Calculated properties

Zn4SSe3 (space group Cm), neutral Se vacancy (site 2 of 3), 32-atom cell
functional: HISS
theoretical largest energy gap near the Fermi level: 3.025 eV
theoretical electronic gap between occupied and empty levels: 3.025 eV

AlInSb$_{2}$ (space group #160)
functional: DFT (r2SCAN)
theoretical largest energy gap near the Fermi level: 0.780 eV
theoretical electronic gap between occupied and empty levels: 0.780 eV

BaGe$_{2}$As$_{2}$ (space group #105)
functional: hybrid DFT (HSE06)
theoretical largest energy gap near the Fermi level: 0.758 eV
theoretical electronic gap between occupied and empty levels: 0.758 eV

Al$_{2}$CuAsSe$_{2}$ (space group #119), Sb-for-Se substitution (SbSe), 1 out of 10
functional: evGW0@r2SCAN
remark: doubtful
theoretical largest energy gap near the Fermi level: 0.606 eV

Hf$_{2}$S$_{3}$Se (space group #156), neutral missing S atom (VS) (site 3 of 3), supercell of 24 atoms
functional: r2SCAN+D3(BJ)
remark: doubtful: the moment doesn't fit the electron count, so bands are partly filled on this k-mesh
theoretical largest energy gap near the Fermi level: 0.269 eV
theoretical electronic gap between occupied and empty levels: 0.000 eV

rutile TiO2 (space group P42/mnm)
functional: hybrid DFT (HSE06)
theoretical largest energy gap near the Fermi level: 3.383 eV
theoretical electronic gap between occupied and empty levels: 3.383 eV
measured: band gap 3.0 eV (rutile)

Zn$_{4}$IrY (space group #216)
functional: B3PW91
theoretical largest energy gap near the Fermi level: 1.433 eV
theoretical electronic gap between occupied and empty levels: 1.433 eV

Sn$_{2}$Cd$_{2}$Rb$_{3}$Cs (space group #6)
functional: hybrid DFT (HSE06)
theoretical largest energy gap near the Fermi level: 0.614 eV
theoretical electronic gap between occupied and empty levels: 0.614 eV

IrCs$_{3}$O$_{4}$ (space group #139), S-for-O substitution (SO), 1 out of 16
functional: hybrid DFT (HSE06)
theoretical largest energy gap near the Fermi level: 1.625 eV
theoretical electronic gap between occupied and empty levels: 1.625 eV
total spin moment m$_{s}$ of the cell: 8 Bohr magnetons
largest on-site spin moment: 0.811 Bohr magnetons

CrAsSe (space group Pca21), neutral Se vacancy, 24-atom cell
functional: hybrid DFT (HSE06)
theoretical largest energy gap near the Fermi level: 0.407 eV
theoretical electronic gap between occupied and empty levels: 0.407 eV
total spin moment m$_{s}$ of the cell: 24 Bohr magnetons
largest on-site spin moment: 3.420 Bohr magnetons

Zn$_{3}$Cd$_{3}$Se$_{5}$Te (space group #8), neutral missing Se atom (VSe) (site 5 of 5), supercell of 36 atoms
functional: N12
theoretical largest energy gap near the Fermi level: 1.243 eV
theoretical electronic gap between occupied and empty levels: 1.243 eV

TiZr$_{2}$Pb$_{3}$O$_{9}$ (space group #156), neutral missing O atom (VO) (next to 1 Ti and 1 Zr), supercell of 30 atoms
functional: SOGGA
theoretical largest energy gap near the Fermi level: 1.416 eV
theoretical electronic gap between occupied and empty levels: 0.638 eV

Cd7HgS7Se (space group R3m), neutral Se-on-S antisite (site 3 of 7), 48-atom cell
functional: hybrid DFT (HSE06)
theoretical largest energy gap near the Fermi level: 1.112 eV
theoretical electronic gap between occupied and empty levels: 1.112 eV

ZnCd$_{4}$S$_{4}$Te (space group #44), neutral missing S atom (VS) (site 4 of 4), supercell of 30 atoms
functional: hybrid DFT (HSE06)
theoretical largest energy gap near the Fermi level: 1.171 eV
theoretical electronic gap between occupied and empty levels: 1.171 eV

Ga$_{3}$In$_{3}$S$_{2}$Te$_{4}$ (space group #8)
functional: optB88-vdW
theoretical largest energy gap near the Fermi level: 0.861 eV
theoretical electronic gap between occupied and empty levels: 0.861 eV

Rb2ZnAsH (space group P21/m), neutral H vacancy, 30-atom cell
functional: hybrid DFT (HSE06)
remark: doubtful
theoretical largest energy gap near the Fermi level: 0.797 eV